Calculated properties

Q: What does MACE-MPA-0+D3(BJ) (machine-learned potential) give for W4S3O5 [Cm]?
A: The G$_{H}$ is 17.21 GPa, the VRH-averaged elastic modulus E is 45.53 GPa and the ν$_{H}$ is 0.323.

Task: estimate the PET-OMat-S (machine-learned potential) result for PdNiSi2 [P21].
Answer: G$_{H}$ 22.63 GPa and VRH-averaged elastic modulus E 64.78 GPa

Task: estimate the PET-OMat-S+D3(BJ) (machine-learned potential) result for monoclinic Mg$_{3}$CdHg$_{2}$Zn$_{2}$Te$_{8}$ [No. 5].
Answer: G$_{H}$ 14.17 GPa, VRH-averaged elastic modulus E 38.04 GPa, maximum phonon frequency at Γ (simulation cell) 271.5 1/cm, energy relative to the composition-weighted average of Cd$_{2}$HgZnTe$_{4}$ and Mg$_{2}$HgZnTe$_{4}$ in their I$\bar{4}$ forms -0.299 meV atom⁻¹, ν$_{H}$ 0.342 and longitudinal sound velocity v$_{l}$ (polycrystalline) 3.258 km/s

Q: What does MACE-MPA-0 (machine-learned potential) give for Mg6S2Se3Te [Pm]?
A: The G$_{H}$ is 16.99 GPa, the VRH-averaged elastic modulus E is 45.58 GPa, the maximum phonon frequency at Γ (simulation cell) is 330.4 1/cm, the ν$_{H}$ is 0.341, the longitudinal sound velocity v$_{l}$ (polycrystalline) is 4.894 km/s and the transverse wave speed c$_{T}$ in a polycrystalline solid is 2.403 km/s.

Q: What does PET-MAD-S 1.6 (machine-learned potential) give for trigonal K$_{9}$Te$_{3}$HF$_{2}$ [No. 164]?
A: The G$_{H}$ is 13.91 GPa, the VRH-averaged elastic modulus E is 34.26 GPa, the maximum phonon frequency at Γ (simulation cell) is 670.6 1/cm and the energy relative to the composition-weighted average of K$_{3}$TeF and K$_{3}$TeH in their Pm$\bar{3}$m forms is -1.458 meV atom⁻¹.

Q: What does EAM (force field) give for monoclinic Ta$_{2}$W$_{2}$Mo [No. 8]?
A: The G$_{H}$ is 108.7 GPa, the VRH-averaged elastic modulus E is 284.5 GPa, the ν$_{H}$ is 0.309, the longitudinal sound velocity v$_{l}$ (polycrystalline) is 4.877 km/s, the transverse wave speed c$_{T}$ in a polycrystalline solid is 2.563 km/s and the Debye temperature Θ$_{D}$ from the average sound velocity is 334.7 K.

Task: estimate the rev-vdW-DF2 result for rhombohedral As$_{3}$P [No. 166].
Answer: G$_{H}$ 33.89 GPa, VRH-averaged elastic modulus E 82.86 GPa, elastic constant C$_{11}$ 132.7 GPa, elastic constant C$_{12}$ 43.14 GPa, elastic constant C$_{13}$ 32.31 GPa and elastic constant C$_{33}$ 43.04 GPa

Q: What does SevenNet-0 (machine-learned potential) give for tetragonal Mg$_{4}$OF$_{6}$ [No. 137]?
A: The G$_{H}$ is 34.74 GPa, the VRH-averaged elastic modulus E is 91.28 GPa, the elastic constant C$_{11}$ is 148.0 GPa, the elastic constant C$_{12}$ is 70.02 GPa, the elastic constant C$_{13}$ is 38.38 GPa and the elastic constant C$_{33}$ is 148.2 GPa.